First-principles data

formula  symmetry  theory  remark  average electron effective mass [m_e]
rhombohedral InAlS3  R32  r2SCAN meta-GGA  -  0.16
trigonal BGa2As2Sb  P3m1  DFT-LDA  -  0.12
orthorhombic Li4CuAsBrCl  Imm2  r2SCAN+D3(BJ)  -  0.58
SiGe5  P63mc  r2SCAN meta-GGA  doubtful  0.12
tetragonal SrTaNO2  I4cm  PBEsol+U  -  0.51
triclinic CuAgSe4O10  P-1  r2SCAN+D3(BJ)  doubtful  1.32
BeCu2SnSe2S2  C2  PBEsol+D3(BJ)  -  0.08
SrCa4CdSe6  C2/m  DFT (PBEsol)  -  0.24
monoclinic YSc3Ga2N6  P2/m  rVV10  -  0.26
rhombohedral CaZn3O4  R-3m  mBJ  -  0.37
tetragonal B7N4P3  I-4m2  DFT (PBEsol)  -  0.32
Cu2CaGeTe4  I-42m  DFT-LDA  -  0.46
tetragonal MgCaTe2  P4/mmm  r2SCAN meta-GGA  -  0.22
cubic RbCsO  F-43m  vdW-DF-cx  -  0.36
orthorhombic Hf2SiGeO8  C222  r2SCAN meta-GGA  -  0.60
Mg3GeC2N6  C2/m  DFT-LDA  -  0.66
orthorhombic GaAlBAs3  Imm2  DFT (PBEsol)  -  0.33
monoclinic ordered Sn0.5Ge2.5N4  Pm  DFT (PBEsol)  -  0.22
TlTaF6  R-3  rev-vdW-DF2  -  1.84
monoclinic PdTeO4  C2/c  MGGAC  -  1.59
AuInSSe  I212121  r2SCAN meta-GGA  doubtful: this method may have relaxed the cell to another structure than the given one  0.17
Li2Ba2ZrSe4S  Cm  r2SCAN meta-GGA  -  0.56
tetragonal FrAgHgS2  I-4m2  PBEsol+SOC  doubtful: the gap is so narrow that the bands may be inverted  0.09
LiAgSe  Cmme  DFT (PBEsol)  doubtful  0.29